DFT results

Formula; Case; Functional; Remark; Change in apparent activation energy relative to the clean surface, both measured from the gas phase [eV]
reaction SiH2I2* → SiHI2* + H* on Si-terminated CoSi2(111) precovered with 4.0 (Cp) per nm²; periodic surface cell of 1.49 square nanometres; RPBE//rev-vdW-DF2; "the clean surface's cell may differ in width; the clean surface's value is doubtful"; 1.54